Simulation summary

HSE06-D3//r2SCAN+rVV10 run on SiMe3(NMe2) adsorbed on hydroxylated α-Al2O3(0001), with 5.1 terminal OH and 5.1 bridging OH per nm², coverage 0.73 per nm², intact (remark: not checked against measurements; a bond of the surface opens) finished: adsorption energy (negative if bound) = -0.84 eV
rev-vdW-DF2 run on Ir(acac)3 adsorbed on Ir(211) precovered with 5.5 CH3 per nm², 1.82 nm² cell, acac: acetylacetonate (remark: this method missed its lab check on clean surfaces) finished: adsorption energy (negative if bound) = -1.04 eV, change in adsorption energy from the clean surface (positive if weaker) = 2.18 eV
RPBE-D3//r2SCAN+rVV10 run on adsorbed MoF6 on an unsupported WS2 monolayer, coverage 0.72 per nm², intact (remark: not checked against measurements; the gap nearly closes, so it's sensitive to the cell and method) finished: adsorption energy (negative if bound) = -0.39 eV
RPBE-D3//r2SCAN+rVV10 run on PH3 adsorbed on bare monoclinic ZrO2(001), coverage 0.93 per nm², intact (remark: not checked against measurements; the surface is metastable, as it has a lower form) finished: adsorption energy (negative if bound) = -0.65 eV
HSE06-D3//r2SCAN+rVV10 run on OH adsorbed on amorphous Ta2O5 with 4.7 OH per nm², coverage 0.79 per nm², intact (remark: not checked against measurements; one small patch, and a learned potential made the glass; the surface is metastable, as it has a lower form; at best metastable, as a reacted form is lower in r2SCAN+rVV10) finished: adsorption energy (negative if bound) = -1.00 eV
RPBE-D3//r2SCAN+rVV10 run on SiHCl3 on an unsupported h-BN monolayer, coverage 0.74 per nm², intact (remark: not checked against measurements) finished: adsorption energy (negative if bound) = -0.33 eV
rev-vdW-DF2//r2SCAN+rVV10 run on AlMe2(OiPr) adsorbed on hydroxylated wurtzite ZnO(0001), with 5.6 bridging OH per nm², coverage 0.92 per nm², intact (remark: not checked against measurements; the slab has an unscreened polarization field; counts from the monomer, though the vapour can be largely dimers; a bond of the surface opens) finished: adsorption energy (negative if bound) = -2.49 eV
optB88-vdW//rev-vdW-DF2 run on AlI3 adsorbed on Al-terminated Al3Ti(110) precovered with 17.9 Ti per nm², 1.4 nm² cell (remark: the same calculation in rev-vdW-DF2 missed its lab check on clean surfaces; the surface itself rearranges; the program warned about an electronic state; an adsorbate has partly split; it may split as it lands) finished: adsorption energy (negative if bound) = -4.41 eV